Calculated properties

Calculations on aqueous-phase Si–O bond scission by HF + H₃O⁺ in the SiO₂ model cluster Si(OH)₃-OSiH₃ (3 further explicit waters, etchant at 1 mol/L, its parts already together, associative path) with ωB97M-V/SMD//B3LYP-D4 (remark: this method missed its lab check) yield an electronic energy ΔE of the prereaction complex referenced to the free reactants of -43.2 kJ mol⁻¹, an electronic energy change from the isolated reactants to the first TS (silicon–fluorine bond formation and hydrogen transfer) of -17.4 kJ mol⁻¹, an electronic energy of the first intermediate (adduct) relative to the separated reactants of -37.6 kJ mol⁻¹, an electronic energy of the second saddle point (H transfer) relative to the separated-reactant asymptote of -29.3 kJ mol⁻¹, a ΔEel(separated reactants → adduct IM2) of -41.2 kJ mol⁻¹ and a relative electronic energy of TS3 (Si-O scission, separated reactants set to zero) of -36.6 kJ mol⁻¹. Calculations on water attack facilitated by H₃PO₄(aq) on the SiN_x model cluster Si(NHSiH₃)₂(OH)-NHSiH₃ with rupture of the Si–N bond (3 further explicit waters, etchant at 1 mol/L, associative path) with ωB97M-V/SMD//B3LYP-D4 (remark: this method missed its lab check) yield an electronic energy ΔE of the prereaction complex referenced to the free reactants of -38.7 kJ mol⁻¹, an electronic energy of transition state 1 (silicon–oxygen bond formation) referenced to the infinitely separated reactants of -34.6 kJ mol⁻¹, an electronic energy of the first intermediate (adduct) relative to the separated reactants of -69.8 kJ mol⁻¹, an electronic energy of the second saddle point (H transfer) relative to the separated-reactant asymptote of -53.7 kJ mol⁻¹, a ΔEel(separated reactants → adduct IM2) of -77.6 kJ mol⁻¹ and an electronic energy of TS3 (Si–O bond formation) relative to separated reactants of -36.9 kJ mol⁻¹. Calculations on Sn-O scission by HCl(aq) in Sn(OH)₃-OSn(OH)₂CH₃ (Sn-oxo resist cluster model) (3 further explicit waters, etchant at 1 mol/L, its parts already together, a path on which the metal first binds the new group) with ωB97M-V/SMD//B3LYP-D4 (remark: this method missed its lab check; includes the metal's uptake of water; the metal may hold too few waters; forms with a further bridge, which can be much lower, were left out) yield an electronic energy ΔE of the prereaction complex referenced to the free reactants of -133.5 kJ mol⁻¹, an electronic energy of transition state 1 (tin–chlorine bond formation) referenced to the infinitely separated reactants of -118.4 kJ mol⁻¹, a reaction intermediate electronic energy (bond not yet cleaved, incoming non-water group coordinated to the metal, zero at infinitely separated reactants) of -170.4 kJ mol⁻¹, an electronic energy of the second transition state (Sn–O bond breaking) with respect to the isolated reactants of -136.7 kJ mol⁻¹ and an electronic energy ΔE of the product complex referenced to the free reactants of -152.4 kJ mol⁻¹. With ωB97M-V/SMD//B3LYP-D4, we obtain for boron–fluorine bond rupture by water in [BF₃–F]⁻(aq) (3 further explicit waters, in pure water, direct path with no adduct) (remark: this method missed its lab check) an electronic energy ΔE of the prereaction complex referenced to the free reactants of -25.5 kJ mol⁻¹, an electronic energy of the transition state relative to the separated reactants (B-O forms and B-F breaks) of 114.0 kJ/mol and an electronic energy ΔE of the product complex referenced to the free reactants of 1.0 kJ mol⁻¹. Calculations on the aqueous cleavage of the Sn-O bond of Sn(CH3)(OH)2-OSn(OH)2CH3 (a cluster model of a tin-oxo resist) by F⁻ (3 further explicit waters, etchant at 1 mol/L, a path on which the metal first binds the new group) with ωB97M-V/SMD//B3LYP-D4 (remark: this method missed its lab check; includes the metal's uptake of water; the metal may hold too few waters; forms with a further bridge, which can be much lower, were left out) yield an electronic energy ΔE of the prereaction complex referenced to the free reactants of -68.3 kJ mol⁻¹, an electronic energy of transition state 1 (tin–fluorine bond formation) referenced to the infinitely separated reactants of -67.5 kJ mol⁻¹, a reaction intermediate electronic energy (bond not yet cleaved, incoming non-water group coordinated to the metal, zero at infinitely separated reactants) of -118.8 kJ mol⁻¹, an electronic energy of the second transition state (Sn–O bond breaking) with respect to the isolated reactants of -76.7 kJ mol⁻¹ and an electronic energy ΔE of the product complex referenced to the free reactants of -84.2 kJ mol⁻¹. With ωB97M-V/SMD//B3LYP-D4, we obtain for the cleavage of the Si–O bond by H₃PO₄ in water for the Si(OH)₃-OSiH₃ cluster model of SiO₂ (3 further explicit waters, etchant at 1 mol/L, associative path) (remark: this method missed its lab check) an electronic energy ΔE of the prereaction complex referenced to the free reactants of -47.6 kJ mol⁻¹, an electronic energy of transition state 1 (silicon–oxygen bond formation) referenced to the infinitely separated reactants of -20.7 kJ mol⁻¹, an electronic energy of the first intermediate (adduct) relative to the separated reactants of -26.1 kJ mol⁻¹, an electronic energy of the second saddle point (H transfer) relative to the separated-reactant asymptote of -3.0 kJ mol⁻¹, a ΔEel(separated reactants → adduct IM2) of -10.3 kJ mol⁻¹ and a relative electronic energy of TS3 (Si-O scission, separated reactants set to zero) of -4.4 kJ mol⁻¹. Calculations on the aqueous cleavage of the Si-O bond of Si(OH)3-OAl(OH)2(H2O) (a cluster model of a silicate of Al) by water (3 further explicit waters, in pure water, associative path) with ωB97M-V/SMD//B3LYP-D4 (remark: this method missed its lab check; includes the metal's uptake of water; the metal may hold too few waters; forms with a further bridge, which can be much lower, were left out) yield an electronic energy ΔE of the prereaction complex referenced to the free reactants of -80.4 kJ mol⁻¹, an electronic energy change from the isolated reactants to the first TS (silicon–oxygen bond formation and hydrogen transfer) of -7.5 kJ mol⁻¹, an electronic energy of the first intermediate (adduct) relative to the separated reactants of -15.3 kJ mol⁻¹, an Eel(TS2, 2 H transfers) − Eel(separated reactants) of 5.0 kJ mol⁻¹, a ΔEel(separated reactants → adduct IM2) of -13.9 kJ mol⁻¹ and a relative electronic energy of TS3 (Si-O scission, separated reactants set to zero) of -8.4 kJ mol⁻¹. With ωB97M-V/SMD//B3LYP-D4, we obtain for the reaction of the H₂PO₄⁻ anion with Si(OH)₂F–OSi(OH)₃ (model compound for SiO₂) that cleaves the Si–O linkage in water (3 further explicit waters, etchant at 1 mol/L, associative path) (remark: this method missed its lab check) an electronic energy ΔE of the prereaction complex referenced to the free reactants of -93.9 kJ mol⁻¹, an electronic energy of transition state 1 (silicon–oxygen bond formation) referenced to the infinitely separated reactants of -63.6 kJ mol⁻¹, an electronic energy of the intermediate adduct with respect to the isolated reactants of -75.3 kJ mol⁻¹, an electronic energy ΔEel of the second TS (H transfer with rupture of the Si–O bond) referenced to the infinitely separated reactants of -39.3 kJ mol⁻¹ and an electronic energy ΔE of the product complex referenced to the free reactants of -68.4 kJ mol⁻¹. Calculations on the aqueous cleavage of the Si-H bond of Si(OSiH3)3-H (a cluster model of silicon's native oxide) by OH⁻ (3 further explicit waters, etchant at 1 mol/L, associative path) with ωB97M-V/SMD//B3LYP-D4 (remark: this method missed its lab check) yield an electronic energy ΔE of the prereaction complex referenced to the free reactants of -28.3 kJ mol⁻¹, an electronic energy change from the isolated reactants to the first TS (silicon–oxygen bond formation and hydrogen transfer) of -24.1 kJ mol⁻¹, an electronic energy of the first intermediate (adduct) relative to the separated reactants of -81.6 kJ mol⁻¹, an electronic energy of the second transition state (Si–H bond breaking) with respect to the isolated reactants of -19.1 kJ mol⁻¹, an INT2 electronic energy relative to infinitely separated reactants (bond broken, new substituent on the central atom) of -40.1 kJ mol⁻¹ and a third transition-state electronic energy for 2 hydrogen transfers, referenced to infinitely separated reactants of -25.2 kJ mol⁻¹. With ωB97M-V/SMD//B3LYP-D4, we obtain for the aqueous cleavage of the Si-Si bond of Si(OH)-Si across the dimer of a nine-atom cage cut from Si(100) and capped with H (a cluster model of silicon) by HF2⁻ (3 further explicit waters, etchant at 1 mol/L, associative path) (remark: this method missed its lab check) an electronic energy ΔE of the prereaction complex referenced to the free reactants of -46.3 kJ mol⁻¹, an electronic energy of TS1 (Si–F bond formation and 2 H transfers) relative to the separated reactants of -15.0 kJ mol⁻¹, an electronic energy of the first intermediate (adduct) relative to the separated reactants of -31.0 kJ mol⁻¹, a ΔEel(TS2, Si–Si cleavage) vs. separated reactants of -26.4 kJ mol⁻¹, an INT2 electronic energy relative to infinitely separated reactants (bond broken, new substituent on the central atom) of -32.5 kJ mol⁻¹ and an electronic energy ΔE of the third TS (transfer of H) measured from the isolated reactants of -1.8 kJ mol⁻¹. With ωB97M-V/SMD//B3LYP-D4, we obtain for the aqueous cleavage of the B-O bond of B(OH)2-OSi(OH)3 (a cluster model of borosilicate glass) by water (helped by ethylenediamine) (3 further explicit waters, etchant at 1 mol/L, associative path) (remark: this method missed its lab check) an electronic energy ΔE of the prereaction complex referenced to the free reactants of -75.1 kJ mol⁻¹, an electronic energy of transition state 1 (boron–oxygen bond formation) referenced to the infinitely separated reactants of -43.8 kJ mol⁻¹, an electronic energy of the first intermediate (adduct) relative to the separated reactants of -50.8 kJ mol⁻¹, an Eel(TS2, 2 H transfers) − Eel(separated reactants) of -38.6 kJ mol⁻¹, a ΔEel(separated reactants → adduct IM2) of -95.8 kJ mol⁻¹ and a relative electronic energy of TS3 (B-O scission, separated reactants set to zero) of -50.5 kJ mol⁻¹. With ωB97M-V/SMD//B3LYP-D4, we obtain for the cleavage of the Si–O bond by H₃PO₄ in water for the Si(OSiH₃)₃-OH cluster model of SiO₂ (3 further explicit waters, etchant at 1 mol/L, associative path) (remark: this method missed its lab check) an electronic energy ΔE of the prereaction complex referenced to the free reactants of -50.1 kJ mol⁻¹, an electronic energy of transition state 1 (silicon–oxygen bond formation) referenced to the infinitely separated reactants of -25.6 kJ mol⁻¹, an electronic energy of the first intermediate (adduct) relative to the separated reactants of -29.3 kJ mol⁻¹, an electronic energy of the second saddle point (H transfer) relative to the separated-reactant asymptote of -8.4 kJ mol⁻¹, a ΔEel(separated reactants → adduct IM2) of -24.9 kJ mol⁻¹ and a relative electronic energy of TS3 (Si-O scission, separated reactants set to zero) of -20.5 kJ mol⁻¹. Calculations on the aqueous cleavage of the Si-Cl bond of Si(OH)3-Cl by water (3 further explicit waters, in pure water, associative path) with ωB97M-V/SMD//B3LYP-D4 (remark: this method missed its lab check) yield an electronic energy ΔE of the prereaction complex referenced to the free reactants of -42.8 kJ mol⁻¹, an electronic energy of transition state 1 (silicon–oxygen bond formation) referenced to the infinitely separated reactants of -17.4 kJ mol⁻¹, an electronic energy of the intermediate adduct with respect to the isolated reactants of -40.2 kJ mol⁻¹, an electronic energy of the second transition state (Si–Cl bond breaking) with respect to the isolated reactants of -36.5 kJ mol⁻¹ and an electronic energy ΔE of the product complex referenced to the free reactants of -78.2 kJ mol⁻¹. With ωB97M-V/SMD//B3LYP-D4, we obtain for Si–N bond cleavage by F⁻ in the silicon nitride cluster model Si(NH₂)₃-NHSi(OH)₃ in aqueous solution (3 further explicit waters, etchant at 1 mol/L, associative path) (remark: this method missed its lab check) an electronic energy ΔE of the prereaction complex referenced to the free reactants of -61.4 kJ mol⁻¹, an electronic energy of transition state 1 (silicon–fluorine bond formation) referenced to the infinitely separated reactants of -26.7 kJ mol⁻¹, an electronic energy of the first intermediate (adduct) relative to the separated reactants of -42.6 kJ mol⁻¹, an electronic energy of the second saddle point (H transfer) relative to the separated-reactant asymptote of -41.2 kJ mol⁻¹, a ΔEel(separated reactants → adduct IM2) of -76.5 kJ mol⁻¹ and an electronic energy ΔE of the third TS (transfer of H) measured from the isolated reactants of -36.9 kJ mol⁻¹. Calculations on cleavage by H₃PO₄ in water of the Si–N bond of a corner Si(OH)-NH unit in the silicon nitride cage cluster Si₄(NH)₆ with its remaining corners capped by H (3 further explicit waters, etchant at 1 mol/L, associative path) with ωB97M-V/SMD//B3LYP-D4 (remark: this method missed its lab check) yield an electronic energy ΔE of the prereaction complex referenced to the free reactants of -84.4 kJ mol⁻¹, an electronic energy of transition state 1 (silicon–oxygen bond formation) referenced to the infinitely separated reactants of -82.5 kJ mol⁻¹, an electronic energy of the intermediate adduct with respect to the isolated reactants of -103.0 kJ mol⁻¹, an electronic energy of the second transition state (Si–N bond breaking) with respect to the isolated reactants of -94.6 kJ mol⁻¹ and an electronic energy ΔE of the product complex referenced to the free reactants of -192.1 kJ mol⁻¹. With ωB97M-V/SMD//B3LYP-D4, we obtain for the cleavage of the Si–O bond by NH₃ in water for the Si(OH)₃-OSiH₃ cluster model of SiO₂ (3 further explicit waters, etchant at 1 mol/L, associative path) (remark: this method missed its lab check) an electronic energy ΔE of the prereaction complex referenced to the free reactants of -51.1 kJ mol⁻¹, an electronic energy of transition state 1 (silicon–nitrogen bond formation) referenced to the infinitely separated reactants of -19.9 kJ mol⁻¹, an electronic energy of the intermediate adduct with respect to the isolated reactants of -41.6 kJ mol⁻¹, an electronic energy of the second transition state (Si–O bond breaking) with respect to the isolated reactants of 36.6 kJ mol⁻¹ and an electronic energy ΔE of the product complex referenced to the free reactants of 10.1 kJ mol⁻¹. With ωB97M-V/SMD//B3LYP-D4, we obtain for the aqueous oxidation of the Ga-P bond of Ga(OH)2(H2O)-PH2 (a cluster model of GaP) by Cl2 (3 further explicit waters, etchant at 1 mol/L, multistep oxidation) (remark: this method missed its lab check; includes the metal's uptake of water; the metal may hold too few waters) an electronic energy ΔE of the prereaction complex referenced to the free reactants of -64.5 kJ mol⁻¹, an electronic energy of the first intermediate relative to the separated reactants (with the bond whole and no new group other than water on the metal after the oxidant has split) of -281.4 kJ/mol, an electronic energy of the second intermediate relative to the separated reactants (with the bond whole and no new group other than water on the metal after the oxidant has split) of -301.1 kJ/mol, an electronic energy of the third intermediate relative to the separated reactants (with the bond whole and a new group other than water on the metal after the oxidant has split) of -313.7 kJ/mol, a TS4 electronic energy relative to infinitely separated reactants (Ga-P bond scission) of -306.3 kJ mol⁻¹ and an electronic energy ΔE of the product complex referenced to the free reactants of -417.9 kJ mol⁻¹. With ωB97M-V/SMD//B3LYP-D4, we obtain for the Si(NH₂)F₂-NHSiH₃ + H2O reaction in aqueous solution (Si–N cleavage, silicon nitride cluster model) (3 further explicit waters, in pure water, associative path) (remark: this method missed its lab check) an electronic energy ΔE of the prereaction complex referenced to the free reactants of -24.4 kJ mol⁻¹, an electronic energy of transition state 1 (silicon–oxygen bond formation) referenced to the infinitely separated reactants of -17.4 kJ mol⁻¹, an electronic energy of the first intermediate (adduct) relative to the separated reactants of -34.1 kJ mol⁻¹, an electronic energy of the second saddle point (H transfer) relative to the separated-reactant asymptote of -15.4 kJ mol⁻¹, a ΔEel(separated reactants → adduct IM2) of -30.1 kJ mol⁻¹ and a third transition-state electronic energy for 2 hydrogen transfers, referenced to infinitely separated reactants of -25.2 kJ mol⁻¹. With ωB97M-V/SMD//B3LYP-D4, we obtain for Si–Cl bond cleavage in SiCl(OH)₂-Cl by OH⁻ in aqueous solution (3 further explicit waters, etchant at 1 mol/L, direct path with no adduct) (remark: this method missed its lab check) an electronic energy ΔE of the prereaction complex referenced to the free reactants of -116.7 kJ mol⁻¹, an electronic energy of the transition state relative to the separated reactants (Si-O forms, Si-Cl breaks and 3 H transfers) of -67.3 kJ/mol and an electronic energy ΔE of the product complex referenced to the free reactants of -201.6 kJ mol⁻¹. Calculations on water attack facilitated by NH₃(aq) on the SiN_x model cluster SiF₃-N(SiH₃)₂ with rupture of the Si–N bond (3 further explicit waters, etchant at 1 mol/L, associative path) with ωB97M-V/SMD//B3LYP-D4 (remark: this method missed its lab check) yield an electronic energy ΔE of the prereaction complex referenced to the free reactants of -29.8 kJ mol⁻¹, an electronic energy of the first intermediate (adduct) relative to the separated reactants of -60.9 kJ mol⁻¹, an Eel(TS2, 2 H transfers) − Eel(separated reactants) of -58.6 kJ mol⁻¹, a ΔEel(separated reactants → adduct IM2) of -118.8 kJ mol⁻¹, an electronic energy ΔE of the third TS (transfer of H) measured from the isolated reactants of -47.2 kJ mol⁻¹ and an electronic energy ΔE of the third reaction intermediate (adduct) measured from the separated reactants of -62.8 kJ mol⁻¹. Calculations on the aqueous cleavage of the In-N bond of [In(OH)3-NH2]⁻ (a cluster model of InN in an alkali) by HF (3 further explicit waters, etchant at 1 mol/L, a path on which the metal first binds the new group) with ωB97M-V/SMD//B3LYP-D4 (remark: this method missed its lab check; includes the metal's uptake of water; the metal may hold too few waters) yield an electronic energy ΔE of the prereaction complex referenced to the free reactants of -155.9 kJ mol⁻¹, an electronic energy of transition state 1 (indium–fluorine bond formation) referenced to the infinitely separated reactants of -132.5 kJ mol⁻¹, a reaction intermediate electronic energy (bond not yet cleaved, incoming non-water group coordinated to the metal, zero at infinitely separated reactants) of -173.0 kJ mol⁻¹, an electronic energy of the second transition state (In–N bond breaking) with respect to the isolated reactants of -124.5 kJ mol⁻¹ and an electronic energy ΔE of the product complex referenced to the free reactants of -135.3 kJ mol⁻¹. With ωB97M-V/SMD//B3LYP-D4, we obtain for the cleavage of the Si–Ge bond by HF in water for the SiH(SiH₃)₂-GeH₃ cluster model of SiGe (3 further explicit waters, etchant at 1 mol/L, associative path) (remark: this method missed its lab check) an electronic energy ΔE of the prereaction complex referenced to the free reactants of -21.6 kJ mol⁻¹, an electronic energy of TS1 (Si–F bond formation and 2 H transfers) relative to the separated reactants of 33.3 kJ mol⁻¹, an electronic energy of the first intermediate (adduct) relative to the separated reactants of 30.5 kJ mol⁻¹, an INT2 electronic energy relative to infinitely separated reactants (bond broken, new substituent on the central atom) of 56.2 kJ mol⁻¹, an electronic energy ΔE of the third TS (transfer of H) measured from the isolated reactants of 68.2 kJ mol⁻¹ and an electronic energy ΔE of the product complex referenced to the free reactants of -65.8 kJ mol⁻¹. With ωB97M-V/SMD//B3LYP-D4, we obtain for the aqueous cleavage of the In-O bond of In(OH)2(H2O)-OZn(OH)(H2O)2 (a cluster model of an oxide of In, Ga, Zn or Sn, such as IGZO or ITO) by F⁻ (3 further explicit waters, etchant at 1 mol/L, a path on which the metal first binds the new group) (remark: this method missed its lab check; includes the metal's uptake of water; the metal may hold too few waters; forms with a further bridge, which can be much lower, were left out) an electronic energy ΔE of the prereaction complex referenced to the free reactants of -86.7 kJ mol⁻¹, an electronic energy of transition state 1 (indium–fluorine bond formation) referenced to the infinitely separated reactants of -63.8 kJ mol⁻¹, a reaction intermediate electronic energy (bond not yet cleaved, incoming non-water group coordinated to the metal, zero at infinitely separated reactants) of -95.1 kJ mol⁻¹, an electronic energy of the second transition state (In–O bond breaking) with respect to the isolated reactants of -51.5 kJ mol⁻¹ and an electronic energy ΔE of the product complex referenced to the free reactants of -73.6 kJ mol⁻¹. Calculations on the aqueous cleavage of the Si-N bond of Si(NH2)3-NHSi(CH3)3 (a cluster model of SiCN) by acid hydrolysis with H3O⁺ (3 further explicit waters, etchant at 1 mol/L, associative path) with ωB97M-V/SMD//B3LYP-D4 (remark: this method missed its lab check) yield an electronic energy ΔE of the prereaction complex referenced to the free reactants of -97.1 kJ mol⁻¹, an electronic energy of transition state 1 (silicon–oxygen bond formation) referenced to the infinitely separated reactants of -92.0 kJ mol⁻¹, an electronic energy of the first intermediate (adduct) relative to the separated reactants of -100.6 kJ mol⁻¹, an electronic energy of the second saddle point (H transfer) relative to the separated-reactant asymptote of -78.0 kJ mol⁻¹, a ΔEel(separated reactants → adduct IM2) of -80.4 kJ mol⁻¹ and a third transition-state electronic energy for 2 hydrogen transfers, referenced to infinitely separated reactants of -70.1 kJ mol⁻¹. With ωB97M-V/SMD//B3LYP-D4, we obtain for the Si-Si bond-breaking attack of HF₂⁻(aq) on the Si(SiH₃)₂(OH)-SiH₃ cluster model of silicon (2 further explicit waters, etchant at 1 mol/L, associative path) (remark: this method missed its lab check) an electronic energy ΔE of the prereaction complex referenced to the free reactants of -34.7 kJ mol⁻¹, an electronic energy of TS1 (Si–F bond formation and 2 H transfers) relative to the separated reactants of 1.4 kJ mol⁻¹, an electronic energy of the first intermediate (adduct) relative to the separated reactants of -18.3 kJ mol⁻¹, a ΔEel(TS2, Si–Si cleavage) vs. separated reactants of 23.3 kJ mol⁻¹, an INT2 electronic energy relative to infinitely separated reactants (bond broken, new substituent on the central atom) of 10.9 kJ mol⁻¹ and an electronic energy ΔE of the third TS (transfer of H) measured from the isolated reactants of 22.5 kJ mol⁻¹. Calculations on the rupture of the Ge–H bond of the Ge model cluster GeH(GeH₃)₂–H by HF(aq) (no further explicit waters, etchant at 1 mol/L, direct path with no adduct) with ωB97M-V/SMD//B3LYP-D4 (remark: this method missed its lab check) yield an electronic energy ΔE of the prereaction complex referenced to the free reactants of -8.6 kJ mol⁻¹, an electronic energy of the transition state relative to the separated reactants (Ge-F forms, Ge-H breaks and H transfer) of 140.1 kJ/mol and an electronic energy ΔE of the product complex referenced to the free reactants of -27.6 kJ mol⁻¹. Calculations on the aqueous cleavage of the Si-O bond of Si(OH)3-OSi(OH)3 (a cluster model of SiO2) by OH⁻ (no further explicit waters, etchant at 1 mol/L, associative path) with ωB97M-V/SMD//B3LYP-D4 (remark: this method missed its lab check; with so few waters the separated reactants lie too high, so the etchant seems too reactive) yield an electronic energy ΔE of the prereaction complex referenced to the free reactants of -112.9 kJ mol⁻¹, an electronic energy change from the isolated reactants to the first TS (silicon–oxygen bond formation and hydrogen transfer) of -70.7 kJ mol⁻¹, an electronic energy of the intermediate adduct with respect to the isolated reactants of -106.1 kJ mol⁻¹, an electronic energy of the second transition state (Si–O bond breaking) with respect to the isolated reactants of -79.7 kJ mol⁻¹ and an electronic energy ΔE of the product complex referenced to the free reactants of -100.3 kJ mol⁻¹. With ωB97M-V/SMD//B3LYP-D4, we obtain for the aqueous cleavage of the Ge-O bond of Ge(OH)3-OSiH3 (a cluster model of SiGe's oxide) by HF2⁻ with NH4⁺ (3 further explicit waters, etchant at 1 mol/L, its parts already together, associative path) (remark: this method missed its lab check) an electronic energy ΔE of the prereaction complex referenced to the free reactants of -54.5 kJ mol⁻¹, an electronic energy of transition state 1 (germanium–fluorine bond formation) referenced to the infinitely separated reactants of -35.3 kJ mol⁻¹, an electronic energy of the first intermediate (adduct) relative to the separated reactants of -61.8 kJ mol⁻¹, an electronic energy of the second saddle point (H transfer) relative to the separated-reactant asymptote of -57.2 kJ mol⁻¹, a ΔEel(separated reactants → adduct IM2) of -59.1 kJ mol⁻¹ and an electronic energy ΔE of the product complex referenced to the free reactants of -83.6 kJ mol⁻¹. With ωB97M-V/SMD//B3LYP-D4, we obtain for the aqueous cleavage of the Si-N bond of Si(OH)3-NHSiH3 (a cluster model of silicon nitride) by water (helped by acetic acid) (3 further explicit waters, etchant at 1 mol/L, associative path) (remark: this method missed its lab check) an electronic energy ΔE of the prereaction complex referenced to the free reactants of -52.4 kJ mol⁻¹, an electronic energy of transition state 1 (silicon–oxygen bond formation) referenced to the infinitely separated reactants of -19.7 kJ mol⁻¹, an electronic energy of the first intermediate (adduct) relative to the separated reactants of -44.4 kJ mol⁻¹, an electronic energy of the second saddle point (H transfer) relative to the separated-reactant asymptote of -43.3 kJ mol⁻¹, a ΔEel(separated reactants → adduct IM2) of -50.2 kJ mol⁻¹ and a relative electronic energy of TS3 (Si-N scission, separated reactants set to zero) of -41.8 kJ mol⁻¹. With ωB97M-V/SMD//B3LYP-D4, we obtain for the aqueous cleavage of the Si-O bond of SiF3-OSi(OH)2F (a cluster model of SiO2) by acid hydrolysis with H3O⁺ (3 further explicit waters, etchant at 1 mol/L, associative path) (remark: this method missed its lab check; probably too high, as the hydronium must stay beside the bond) an electronic energy ΔE of the prereaction complex referenced to the free reactants of -44.5 kJ mol⁻¹, an electronic energy change from the isolated reactants to the first TS (silicon–oxygen bond formation and hydrogen transfer) of -23.7 kJ mol⁻¹, an electronic energy of the first intermediate (adduct) relative to the separated reactants of -44.7 kJ mol⁻¹, an Eel(TS2, 2 H transfers) − Eel(separated reactants) of -12.3 kJ mol⁻¹, a ΔEel(separated reactants → adduct IM2) of -32.6 kJ mol⁻¹ and an electronic energy ΔE of the third TS (transfer of H) measured from the isolated reactants of -8.7 kJ mol⁻¹. With ωB97M-V/SMD//B3LYP-D4, we obtain for the aqueous cleavage of the Si-C bond of Si(CH2SiH3)(OH)2-CH2SiH3 (a cluster model of SiC or SiCO) by HF (3 further explicit waters, etchant at 1 mol/L, dissociative path) (remark: this method missed its lab check) an electronic energy ΔE of the prereaction complex referenced to the free reactants of -33.0 kJ mol⁻¹, an electronic energy of the first transition state relative to the separated reactants (Si-C breaks and H transfer) of 106.6 kJ/mol, an electronic energy of the first intermediate relative to the separated reactants (with the bond broken and nothing in its place) of 60.9 kJ/mol, an Eel(TS2, 2 H transfers) − Eel(separated reactants) of 89.6 kJ mol⁻¹, an electronic energy of the second intermediate relative to the separated reactants (with the bond broken and nothing in its place) of 76.5 kJ/mol and an electronic energy ΔE of the product complex referenced to the free reactants of -141.6 kJ mol⁻¹. Calculations on the wet-etch reaction in which liquid water breaks the Si-Si bond of silicon modeled as a Si(SiH₃)(OH)F-SiH₃ cluster (3 further explicit waters, in pure water, associative path) with ωB97M-V/SMD//B3LYP-D4 (remark: this method missed its lab check) yield an electronic energy ΔE of the prereaction complex referenced to the free reactants of -34.2 kJ mol⁻¹, an electronic energy of TS1 (Si–O bond formation and 2 H transfers) relative to the separated reactants of 14.3 kJ mol⁻¹, an electronic energy of the intermediate adduct with respect to the isolated reactants of 4.0 kJ mol⁻¹, an electronic energy of the second transition state relative to the separated reactants (Si-Si breaks and 3 H transfers) of 36.5 kJ/mol and an electronic energy ΔE of the product complex referenced to the free reactants of -142.9 kJ mol⁻¹.